Simulation summary

Ba2O(OH)2 (C2/m); r2SCAN meta-GGA; net magnetization 0.00 Bohr magnetons per atom
Cd2P2Sr (P-3m1); r2SCAN meta-GGA; net magnetization 0.00 Bohr magnetons per atom
GaBi (P4/nmm); r2SCAN+rVV10; net magnetization 0.00 Bohr magnetons per atom
Ba2TeO5 (C2/c); r2SCANh; net magnetization 0.00 Bohr magnetons per atom
Hf3LiRh4 (P4/mmm); r2SCAN meta-GGA; net magnetization 0.00 Bohr magnetons per atom
As4Ca3Si2 (P21/c); HSE06 hybrid DFT; net magnetization 0.00 Bohr magnetons per atom
S2Sc4Te (Cmcm); r2SCAN+rVV10; net magnetization 0.00 Bohr magnetons per atom
CuRh2Ti (P4/mmm); r2SCAN meta-GGA; net magnetization 0.00 Bohr magnetons per atom
BiCZr2 (P63/mmc); r2SCAN meta-GGA; net magnetization 0.00 Bohr magnetons per atom
CSi3Tm5 (P63/mcm); r2SCAN meta-GGA (remark: 4f moments left out); net magnetization 0.00 Bohr magnetons per atom
Al3MgSc5 (P63/mcm); r2SCAN meta-GGA (remark: the magnetic order is undecided); net magnetization 0.14 Bohr magnetons per atom
Hf2IrTc (Fm-3m); r2SCAN meta-GGA; net magnetization 0.00 Bohr magnetons per atom
C3GaTa4 (P63/mmc); r2SCAN meta-GGA; net magnetization 0.00 Bohr magnetons per atom
Fe7Ge3 (R-3m); GGA-PBEsol; net magnetization 0.00 Bohr magnetons per atom
TaCoGe (Pnma); r2SCAN meta-GGA; net magnetization 0.00 Bohr magnetons per atom
CaMo2O4 (I41/amd); r2SCAN+U; net magnetization 0.00 Bohr magnetons per atom